Simulation summary

With r²SCAN+rVV10 with HSE06 band edges, we obtain for the Ca4As2O(001) (I4/mmm)/MgB4(101) (Pnma) heterojunction a band offset VBM(film) − VBM(substrate) of -1.54 eV and a band offset CBM(film) − CBM(substrate) of -0.350 eV.
Calculations on Fm-3m LaS(100) on I-42d CdSnP2(100) with r²SCAN+rVV10 (remark: this method failed a lab check: work of separation) yield a work of separation (WoS) of 1.24 J/m².
Calculations on the Sc2O2S(0001) (P63/mmc)/NaScO2(10-14) (R-3m) heterojunction, fit 2 with r²SCAN+rVV10 with HSE06 band edges yield a band offset VBM(film) − VBM(substrate) of 1.56 eV and a band offset CBM(film) − CBM(substrate) of -0.987 eV.
Calculations on NdRhO3(100) (Pnma) deposited on CuInS2(110) (I-42d) with r²SCAN+rVV10 yield a work of separation (WoS) of 1.76 J/m², a shortest nearest-neighbour distance across the interface of 2.18 angstrom and an interface dipole Δ of -0.346 eV.
With r²SCAN+rVV10, we obtain for VRh3(110) (Pm-3m) deposited on MoO2(10-1) (P21/c) a work of separation (WoS) of 2.67 J/m², a shortest nearest-neighbour distance across the interface of 1.77 angstrom and a ΔΦ (film relative to the substrate) of -0.573 eV.
With r²SCAN+rVV10, we obtain for RbLaO2(10-11) (R-3m) deposited on CaBr2(100) (Pnnm), fit 3 a work of separation (WoS) of 0.657 J/m², a shortest nearest-neighbour distance across the interface of 2.10 angstrom and an interface dipole Δ of -2.76 eV.
With r2SCAN meta-GGA, we obtain for HfRh2Si (Cmcm, no. 63) an atomic volume of 15.1 Å³ per atom.
With r²SCAN+rVV10, we obtain for VB(010) (Cmcm) deposited on GeO2(110) (P42/mnm) (remark: this method failed a lab check: work of separation) a work of separation (WoS) of 2.74 J/m².